Compound  Space group  Theory  Remark  Maximum zone-center phonon frequency (no LO-TO splitting) [cm⁻¹]
NaZnSeH  R-3m  PET-OMAD-S (machine-learned potential)  without LO-TO splitting  1603